formula & system & theory & remark & result \\
\hline
amorphous InGaZnO$_{4}$ & Ga atom (neighbours O at 1.84, 1.84 and 1.94 Å; H at 1.54 Å; nearest metal Ga at 3.04 Å; 1.54 Å from the defect) at an O vacancy holding two H (charge 0; as two H on metals; the missing O was bonded to 2 In and 1 Ga; nearest metals In at 2.0 Å, Ga at 2.0 Å, In at 2.9 Å, Ga at 3.6 Å and Ga at 3.9 Å) & HSE06 on r²SCAN geometries & such values missed their lab check; a learned potential made the glass; includes a lasting rearrangement of the glass & C_Q(⁷¹Ga) -26.5 MHz; EFG tensor asymmetry 0.54 \\
amorphous Ga$_{2}$O$_{3}$ & Ga atom (bonded to 5 O; 2.72 Å from the defect) at interstitial H (charge +1; as a hydroxyl; nearest metals Ga at 2.4 Å, Ga at 2.4 Å, Ga at 2.7 Å, Ga at 2.7 Å and Ga at 2.7 Å) & r2SCAN & such values missed their lab check; a learned potential made the glass & C_Q(⁷¹Ga) 15.9 MHz; EFG tensor asymmetry 0.87 \\
a-InGaZnO (In:Ga:Zn = 1:3:2) & Ga atom (bonded to 5 O; 3.09 Å from the defect) at an O vacancy (charge 0; the missing O was bonded to 1 In, 1 Ga and 1 Zn; nearest metals Ga at 1.4 Å, Zn at 1.6 Å, In at 2.4 Å, Ga at 3.1 Å and In at 3.4 Å) & r2SCAN & such values missed their lab check; a learned potential made the glass & C_Q(⁷¹Ga) -12.3 MHz; EFG tensor asymmetry 0.62 \\
a-InGaZnO (In:Ga:Zn = 1:1:2) & Ga atom (bonded to 4 O; 3.88 Å from the defect) at interstitial H (charge +1; as a hydroxyl; nearest metals In at 2.5 Å, Zn at 2.5 Å, Zn at 2.5 Å, Ga at 2.9 Å and In at 3.2 Å) & r2SCAN & such values missed their lab check; a learned potential made the glass & C_Q(⁷¹Ga) -15.0 MHz; EFG tensor asymmetry 0.72 \\
amorphous In-Ga-Zn oxide (In:Ga:Zn = 1:2:1) & Ga atom (bonded to 4 O; 3.56 Å from the defect) at interstitial H (charge -1; as a hydroxyl; nearest metals Zn at 2.3 Å, Zn at 2.4 Å, Ga at 2.5 Å, In at 2.7 Å and In at 3.0 Å) & LAK on r²SCAN geometries & such values missed their lab check; a learned potential made the glass; metals trap two of the electrons, and in HSE06 such forms are almost never as stable as charge +1 & C_Q(⁷¹Ga) -9.2 MHz \\
a-InGaO (In:Ga = 1:2) & Ga atom (bonded to 5 O at 1.83 to 2.12 Å), quenched sample no. 1, free of defects & LAK on r²SCAN geometries & such values missed their lab check; a learned potential made the glass & C_Q(⁷¹Ga) -11.8 MHz \\
a-InGaO (In:Ga = 3:1) & Ga atom (bonded to 4 O; 3.97 Å from the defect) at an O vacancy (charge 0; the missing O was bonded to 3 In and 1 Ga; nearest metals Ga at 1.6 Å, In at 1.9 Å, In at 2.4 Å, In at 2.5 Å and In at 3.7 Å) & HSE06 on r²SCAN geometries & such values missed their lab check; a learned potential made the glass & C_Q(⁷¹Ga) 30.0 MHz \\
a-InGaO (In:Ga = 1:1) & Ga atom (bonded to 6 O; 3.74 Å from the defect) at an O vacancy holding one H (charge -1; as H on metal; the missing O was bonded to 3 In and 1 Ga; nearest metals Ga at 1.7 Å, In at 1.8 Å, In at 2.5 Å, Ga at 3.6 Å and Ga at 3.7 Å) & LAK on r²SCAN geometries & such values missed their lab check; a learned potential made the glass; metals trap two of the electrons, and in HSE06 such forms are almost never as stable as charge +1 & C_Q(⁷¹Ga) -14.7 MHz \\
amorphous Ga-Zn oxide (Ga:Zn = 1:1) & Ga atom (neighbours O at 1.83, 1.83 and 1.84 Å; H at 1.63 Å; nearest metal Ga at 2.79 Å; 1.63 Å from the defect) at an O vacancy holding one H (charge +1; as H on metal; the missing O was bonded to 2 Ga and 2 Zn; nearest metals Ga at 1.8 Å, Zn at 2.0 Å, Ga at 2.5 Å, Zn at 2.7 Å and Zn at 2.9 Å) & HSE06 on r²SCAN geometries & such values missed their lab check; a learned potential made the glass & C_Q(⁷¹Ga) -17.1 MHz; EFG tensor asymmetry 0.42 \\